Calculated properties

When the band of the bend of CH bonded to two C and Ir (mixed with the skeletal bend at CH bonded to two C and Ir; the 2nd highest in wavenumber of 5 such; one mode per cell) at the reacting site after the step O-H* + Ir(MeCp)(chd) → O-Ir(chd)* + MeCpH (chd = 1,3-cyclohexadiene) on α-cristobalite SiO2(101) with 4.9 single silanols per nm² (1.6 nm² cell) is calculated with rev-vdW-DF2 (remark: such values missed their lab check in r2SCAN+rVV10; the product may have lower forms), the wave number (harmonic) is 1004 cm^-1.